Simulation summary

Within PBE0, 1T-hafnium diselenide in P-3m1 (-2% biaxial strain parallel to (0001)) (remark: doubtful: the step to a band edge, which was taken from another method's bands, may not hold here) is found to have a theoretical band-gap energy of 1.26 eV. In experiments on HfSe2 (P-3m1), the band gap is 1.13 eV (n-type).
Within r2SCAN meta-GGA, ScBAs2 in Cm is found to have a theoretical band-gap energy of 0.00 eV.